When the reaction Ru(EtCp)(dmpd) → C14H19Ru* + H* (by C-H scission; Ru(EtCp)(dmpd) = (2,4-dimethylpentadienyl)(ethylcyclopentadienyl)ruthenium) on bare Mo(110) (1.12 nm² cell) is calculated with optB88-vdW//r²SCAN+rVV10 (remark: not checked against measurements), the reaction energy (from the separated reactants to the adsorbed products) is -3.75 eV.
When CH3CH* → CH2CH* + H* on Ru(0001) is calculated with rev-vdW-DF2 (remark: not checked against measurements), the reaction energy (each species adsorbed separately) is -0.31 eV.